First-principles data

When NH2NH adsorbed on the Ru(0001) surface at an ethylbenzene precoverage of 1.3 nm⁻² (1.59 nm² cell, PhEt: ethylbenzene) is calculated with r2SCAN+rVV10//rev-vdW-DF2 (remark: the same calculation in rev-vdW-DF2 missed its lab check on clean surfaces; the clean surface's cell may differ in width), the weakening of adsorption relative to the clean surface (positive if weaker) is 0.37 eV.